DFT results

Compound; Symmetry; System; Functional; Remark; Result
Ta3Al2C; P4132; Ge substituting for C, 1 in 4; SCAN; doubtful: it includes the strain energy of another functional's geometry; substitution energy 3.08 eV
intermetallic SnAu; -; (110) thin film, with a thickness of about 15 Å; LDA; -; calculated band gap 0.00 eV